When an In atom (bonded to 6 O; 3.97 Å from the defect) at an O vacancy holding one H (charge +1; as H on metal; the missing O was bonded to 2 In and 2 Zn; nearest metals In at 1.8 Å, In at 2.1 Å, Zn at 2.4 Å, Zn at 2.7 Å and Zn at 2.9 Å) in amorphous oxide with a metal composition of In:Ga:Zn = 5:1:6 is calculated with LAK on r2SCAN geometries (remark: such values missed their lab check, which had only other elements; a learned potential made the glass; includes a lasting rearrangement of the glass), the QCC C_Q for In-115 is -75 MHz.
We ran RPBE on r2SCAN geometries on a Mg atom occupying a Hf lattice site in hafnium mononitride (Fm-3m, No. 225) (element-rich limits at μi = μi(pure element) or where a vacancy formation energy reaches zero, other compounds neglected) (remark: not checked against measurements) and found that its solution energy of Mg under Hf-rich conditions, relative to bulk Mg is 0.27 eV and its solution energy of Mg under N-rich conditions, relative to bulk Mg is -0.50 eV.
We ran LC-ωPBE-D3(BJ)/SMD//B3LYP-D4 on wet-chemical Si-Si bond oxidation by aqueous peracetic acid in a Si(OH)3-SiH(SiH3)2 cluster representing silicon (3 extra explicit H2O, [etchant] = 1 M, multistep oxidation pathway) (remark: this method missed its lab check; the change with temperature is unreliable) and found that its log10 of the Eyring rate constant per bond (s⁻¹) at 80 °C and 1 M etchant is -1.3.
We ran HSE06 on a Zn atom (bonded to 4 O at 1.88 to 2.08 Å; 2.0 Å from the defect's centre; 1.1 Å into the amorphous InGaZnO4 from the interface) at an O vacancy (charge +2; 2.2 Å into the amorphous InGaZnO4 from the interface) in a stack of amorphous InGaZnO4 with an amorphous SiO2 overlayer (remark: one small model of the interface; includes a wider rearrangement of the stack; an unsure alignment; the defect has rebonded away from its first site) and found that its net charge on Zn from ground-state IAO population analysis is 1.53 e.
When an H atom (of a hydroxyl; nearest O at 0.982 and 2.87 Å; its O has Zn at 1.98 Å (which has 4 O), Zn at 2.01 Å (4 O), Zn at 2.07 Å (4 O); H at 1.53 Å) at two interstitial H from a split H2 (charge 0; as one H on metal and a hydroxyl; the metals nearest to either H are Zn at 1.7 Å, Zn at 1.7 Å, Zn at 2.3 Å, Zn at 2.4 Å and Zn at 2.6 Å) in amorphous In-Zn oxide (In:Zn = 1:5) is calculated with LAK on r2SCAN geometries (remark: such values missed their lab check, which had only other elements; a learned potential made the glass), the ²H QCC (C_Q) is 0.247 MHz and the quadrupole asymmetry parameter η is 0.06.
We ran r2SCAN+rVV10 on the band of the symmetric Hf-C stretch of CH bonded to two C and Hf (mixed with the skeletal bend at Hf bonded to five C and three O; one mode per cell) at the reacting site after the step O-Hf(C5H5)(NMe2)(OH)* + H2O → O-Hf(C5H5)(OH)2* + HNMe2 (earlier: HfCp(NMe2)3 binds at O-H and loses NMe2 as HNMe2, then H2O replaces the grafted group's NMe2 with OH, releasing HNMe2) on (101) surface of α-cristobalite SiO2 with 4.9 Q³ silanols/nm² (in-plane cell area of 1.6 nm²) (remark: the product may have lower forms) and found that its average length of the stretching bonds is 2.504 Å and its interatomic force constant along the bond axis, from the Cartesian Hessian is 3.2 eV/Å².
We ran HSE06 on r2SCAN geometries on a Ga atom (bonded to 5 O at 1.88 to 2.02 Å) (the higher in coupling of 2 such) in amorphous indium gallium oxide with an atomic In:Ga ratio of 1:5 (pristine structure from quench run 8) (remark: such values missed their lab check; a learned potential made the glass) and found that its ⁷¹Ga QCC (C_Q) is 16.7 MHz.
We ran r2SCAN on a Sc atom occupying a B lattice site in cubic boron nitride (charge state 0) (remark: such values missed their lab check, which had only other elements) and found that its B 1s core-electron binding energy shift ΔCEBE referenced to defect-free bulk (initial-state model, mean of 11 atoms at a distance of 2.6 Å from the defect centre) is 0.03 eV and its defect-induced change in the 1s binding energy of one boron atom 5.1 Å from the center of the defect (initial-state model, relative to the perfect crystal) is -0.12 eV.
When a pair made of an interstitial H atom and a C atom occupying an O lattice site in ferroelectric orthorhombic hafnia (charge 0, spin 1/2, on the O site with 3 Hf at a mean 2.10 Å, about C1 symmetry, nucleus: Hf with 6 O at 2.04 to 2.22 Å, 1 C at 2.29 Å and 1 H at 2.47 Å, 2.29 Å from the atom with the most spin) is calculated with HSE06 (remark: this charge is never the stable one; the electron may be partly the host's own; the isotropic part lacks core polarization), the A_iso(¹⁷⁷Hf) is 115 MHz and the ¹⁷⁷Hf anisotropic hyperfine parameter b (A∥ = a + 2b) is 14.7 MHz.
We ran HSE06 on a Cd atom occupying a Zr lattice site in monoclinic zirconium dioxide (net spin moment: 0 μB for charge 0, 1 μB for charge -1) (remark: a lower electronic state was found; one charge is never the lowest (negative U); one vibration describes it poorly; such values missed their lab check) and found that its SHR in charge state 0, from the geometry of charge state -1 is 29, its accepting-mode phonon energy ħΩ for charge state 0, along the 0/-1 configuration coordinate is 87 meV and its accepting-mode phonon energy ħΩ for charge state -1, along the 0/-1 configuration coordinate is 29 meV.
We ran LC-ωPBE-D3(BJ)/SMD//B3LYP-D4 with no outer waters and a literature proton hydration energy on the aqueous equilibrium [Ni(C10H12N2O8)(H2O)]²⁻ ⇌ [Ni(C10H12N2O8)(OH)]³⁻ + H⁺ (ligand, in any protonation state: ethylenediaminetetraacetate) (remark: the same calculation in ωB97M-V/SMD missed its lab check; the method's mean absolute error on like measurements is 4.1 log units; a species may have a lower form) and found that its dissociation constant (pKa, 25 °C) is 20.2.
When Na diffusing by the vacancy mechanism in AlTi2C (P63/mmc, No. 194) (substituting for Al, as a complex with a vacant Al site) is calculated with r2SCAN (remark: this method missed its lab check; a structure wasn't relaxed in its final electronic state; diffusion in real samples may be far faster), the diffusion activation energy at the equilibrium vacancy concentration, bulk Al reference is 3.79 eV.
We ran harmonic transition-state theory on RPBE//rev-vdW-DF2 on Si2H6(a) → SiH3SiH2(a) + H(a) on Si-terminated t-WSi2(112) predosed to a coverage of 16.9 F atoms/nm² (in-plane cell area 1.24 nm²) (remark: the surface itself rearranges; the layer rearranges into a lower form than its reference; the layer has a lower arrangement that the search missed; counts from the reactant's rearranged layer; the top may be too high, as its layer is in a higher form than the reactant's; may include a further rebuilding of the surface) and found that its log10 of the reverse rate constant in s⁻¹ at 300 °C, per site at unit coverages is 4.6.
We ran HSE06 ΔSCF on r2SCAN+rVV10 geometries on a surface Ti atom (bonded to 5 O, and to O of the adsorbate; 1.4 Å below the adsorbate-free surface's top heavy atom) beside the adsorbed product of the step O-TiF3* + H2O → O-TiF2(OH)* + HF (earlier: TiF4 binds at O-H and loses F as HF) on hydroxylated anatase TiO2(001) at a terminal OH coverage of 4.7 nm⁻² (surface coverage 0.78 nm⁻²) (remark: its lab check passed, but had no case like this; the real surface's full reconstruction is left out; the product may have lower forms; less sure for a transition metal in a compound) and found that its binding energy offset of the titanium 2p3/2 photoemission peak from the substrate's own peak is -0.16 eV.
When an In atom (bonded to 6 O at 2.06 to 2.61 Å) in amorphous In-Zn oxide (In:Zn = 5:1) (defect-free, quenched sample 5) is calculated with r2SCAN (remark: such values missed their lab check, which had only other elements; a learned potential made the glass), the QCC C_Q for In-115 is 335 MHz and the quadrupole asymmetry parameter η is 0.69.
When the aqueous equilibrium [Y(C2O4)(H2O)7]⁺ + C2O4²⁻ ⇌ [Y(C2O4)2(H2O)4]⁻ + 3 H2O (ligand, in any protonation state: oxalate) is calculated with r2SCAN-D4/SMD//B3LYP-D4 with no outer waters (remark: the same calculation in ωB97M-V/SMD missed its lab check; the method's mean absolute error on like measurements is 10.1 log units), the log10 K_assoc at T = 25 °C is 15.0.
We ran ωB97M-V//ωB97X-D3(BJ) on an intermediate of the gas-phase ligand exchange Cu(P(CH3)3)Cp + Al(CH3)3 → Cu(P(CH3)3)(CH3) + Al(CH3)2Cp (singlet, with both the old and the new bonds) (remark: not checked against measurements) and found that its relative enthalpy ΔH at 298 K (isolated reactants taken as zero) is -52.7 kJ mol⁻¹.
When the gas-phase oxidative addition RhH(CO)3 + CH3CH2I → RhH(C2H5)I(CO)3 is calculated with transition-state theory with Eckart tunneling on r2SCAN-D4//ωB97X-D3(BJ) (remark: the same calculation in ωB97M-V missed its lab check on rates; may be far slower at low pressure; backside and radical paths weren't searched), the log₁₀ of the rate coefficient in cm³ molecule⁻¹ s⁻¹ at 100 °C in the high-pressure limit is -28.1, the log₁₀ of the rate coefficient in cm³ molecule⁻¹ s⁻¹ at 200 °C in the high-pressure limit is -25.4, the log₁₀ of the rate coefficient in cm³ molecule⁻¹ s⁻¹ at 300 °C in the high-pressure limit is -23.6 and the log₁₀ of the rate coefficient in cm³ molecule⁻¹ s⁻¹ at 400 °C in the high-pressure limit is -22.3.
When a pair made of a Na atom occupying a Zn lattice site and a Cl atom occupying a S lattice site in cubic zinc sulphide (charge 0, atom: S with 3 Zn at 2.28 Å and 1 Na at 2.56 Å, 2.6 Å from the defect) is calculated with PBEsol ΔSCF on r2SCAN geometries (remark: such values missed their lab check, which had only other elements), the S 2p core-electron binding energy shift (ΔCEBE) relative to the pristine lattice is -0.62 eV.
We ran PW6B95-D3(BJ)//ωB97X-D3(BJ) on an intermediate of the gas-phase ligand exchange IrCl3 + SiH(CH3)3 → IrHCl2 + SiCl(CH3)3 (triplet, whose only reacting bonds are the old Ir-Cl and the new Ir-H) (remark: not checked against measurements; a run didn't converge; strong spin-orbit coupling is left out) and found that its relative enthalpy ΔH at 298 K (isolated reactants taken as zero) is -129.6 kJ mol⁻¹.
We ran r2SCAN+rVV10//rev-vdW-DF2 on SiH2CH3 adsorbed on Co/Si-terminated CoSi(100) precovered with 0.6 iPr-dad per nm² (1.56 nm² cell, iPr-dad: 1,4-diisopropyl-1,4-diazabutadiene) (remark: the same calculation in rev-vdW-DF2 missed its lab check on clean surfaces; the energy of spin polarization is rev-vdW-DF2's; the slab's lower magnetic state isn't used; the clean surface's cell may differ in width) and found that its shift in adsorption energy vs. the clean surface (positive if weaker) is -0.16 eV.
We ran HSE06 on near-interface P vacancy in a pseudomorphic In0.5Ga0.5As/InP(001) heterostructure (8.2 Å into the InP from interface 1, at a site bonded to 4 In, Fermi level at the VBM of In0.5Ga0.5As, against black P) (remark: one site in one model; not checked against measurements) and found that its ΔEf, charge state +1 is 2.40 eV, its ΔEf, charge state 0 is 3.08 eV and its ΔEf, charge state -1 is 3.57 eV.
We ran r2SCAN+rVV10 on layered hexagonal AlN alloyed with Sr and Zr (4.17% and 4.17% of the cation sublattice, respectively), flat layers imposed (fully relaxed, single Al44Sr2Zr2N48 SQS) and found that its effective coordination number of nitrogen is 4.4 and its mean bond distance of N to its bonded neighbours is 1.959 Å.
When SiH2CH3 adsorbed on Si-terminated tetragonal MoSi2(112) precovered with 3.6 (Cp) per nm² (1.65 nm² cell) is calculated with RPBE//rev-vdW-DF2 (remark: the same calculation in rev-vdW-DF2 missed its lab check on clean surfaces; the layer rearranges into a higher form than its reference, and a lower one may exist; the search may have missed a lower arrangement of the layer; the clean surface's cell may differ in width), the shift in adsorption energy vs. the clean surface (positive if weaker) is 1.40 eV.
When a pair made of a Sr atom occupying a Hf lattice site and a N atom occupying an O lattice site in HZO (Pc, No. 7) (polar orthorhombic phase, Hf and Zr in alternate (001) planes, charge 0, spin 1/2, on the O site with 2 Hf and 1 Zr at a mean 2.11 Å, about C1 symmetry, nucleus: N with 1 O at 1.38 Å, 1 Hf at 2.17 Å, 1 Zr at 2.19 Å and 1 Sr at 2.70 Å, part of the defect and with the most spin) is calculated with HSE06, the ¹⁴N isotropic hyperfine coupling constant is 28.2 MHz, the axial part b of the ¹⁴N hyperfine interaction (A∥ = a_iso + 2b) is 39.3 MHz, the e²Qq/h (¹⁴N) is -6.63 MHz, the η is 0.60, the Voronoi spin population of the atom is 0.748 electrons and the integrated s spin density inside the atomic PAW sphere is 0.019 electrons.
When tungsten-doped cubic SrTiO3 (space group Pm-3m), 12.5% Ti-site substitution, 2.1×10²¹ cm⁻³ (regularly spaced neutral dopants, constrained to the pristine r2SCAN cell, no SO coupling) is calculated with LAK on r2SCAN geometries (remark: not checked against measurements), the mean energy of the W d level in the conduction band relative to the VBM is 3.28 eV, the W d-band minimum in the conduction band (relative to EV) is 2.89 eV, the top of the W-derived d level resonant in the conduction band, referenced to Ev is 3.70 eV, the fractional occupation of the W d level in the conduction band is 23 % and the dopant (W) contribution to the W d level within the conduction band (CB) is 39 %.
When polar orthorhombic (Pca21) ZrO2 with Y on 6.25% of the cation sites and W on 3.12% of the cation sites (stress-free, one quasi-random Zr29Y2WO64 cell) is calculated with PBEsol (remark: not checked against measurements), the a lattice parameter is 5.266 Å, the unit-cell edge b is 5.063 Å and the lattice constant c is 5.084 Å.
We ran r2SCAN+rVV10//rev-vdW-DF2 on the reaction MoO2(acac)2(g) + 3/4 Al(CH3)3(g) → Mo(s) + 3/4 Al(acac)(CH3)2(g) + 1/2 CH2CCHCCH(g) + 9/2 HCHO(g) (acac: acetylacetonate) (remark: this method missed its lab check, putting depositions too far uphill) and found that its reaction energy without zero-point or thermal corrections is 7.53 eV, its Gibbs reaction energy at 200 °C, all gases at 1 bar each is 4.05 eV, its Gibbs reaction energy at 300 °C, all gases at 1 bar each is 3.41 eV and its Gibbs reaction energy at 400 °C, all gases at 1 bar each is 2.78 eV.
When tetragonal (P42/nmc) ZrO2 with La on 3.12% of the cation sites and H on 1.56% of the anion sites (stress-free, one quasi-random Zr31LaO63H cell) is calculated with r2SCAN+rVV10, the average Born effective charge of La is 4.13 e, the average Born effective charge of Zr is 5.44 e, the average Born effective charge of O is -2.73 e and the average Born effective charge of H is -0.96 e.
We ran LC-ωPBE on an O vacancy near the interface of SiO2 on the polar faces of Al0.25Ga0.75N (5.9 Å into the amorphous SiO2 from interface 1, the metal face, (0001), of Al0.25Ga0.75N against SiO2, total charge 0, reaction: among the atoms of Si-Si + a free H atom, a step that forms Si-H) (remark: one path at one site in one model; a more direct path may be much lower; a doubtful saddle; no saddle lies above both ends; not checked against measurements) and found that its energy of the TS with respect to the neutral site alone and an isolated hydrogen atom is 0.12 eV.
We ran PBEsol ΔSCF on r2SCAN+rVV10 geometries on a Cl atom (bonded to Nb, and to Ir of the surface; one of 4 alike) of intact adsorbed NbCl5 on adsorbate-free Ir (111) facet (surface coverage 0.98 nm⁻²) (remark: its lab check passed, but had no case like this) and found that its Cl 2p3/2 BE (vs. EF, one-point calibration to experiment) is 198.24 eV.
When tetragonal (P4mm) PbZr0.5Ti0.5O3(001) sandwiched between short-circuited Ni(001) electrodes (17 cation planes thick, ending in (Zr,Ti)O2, ordered alloy, fcc Ni strained to fit the film, abrupt single-domain model, planes counted from the interface that the polarization points away from) is calculated with r2SCAN+rVV10 (remark: not checked against measurements), the g(EF) for cation layer 1 is 0.029 per eV per cation, the g(EF) for cation layer 2 is 0.0058 per eV per cation, the g(EF) for cation layer 3 is 0.0014 per eV per cation, the g(EF) for cation layer 4 is 0.00014 per eV per cation, the g(EF) for cation layer 5 is 4.7e-05 per eV per cation and the g(EF) for cation layer 6 is 5.7e-06 per eV per cation.